Task: estimate the r2SCAN result for TiAgIn in Cmcm.
Answer: density of states at the Fermi energy 0.42 per eV per atom

Q: What does r2SCAN give for LiY₂Os in Fm3̄m?
A: The density of states at the Fermi energy is 0.65 per eV per atom.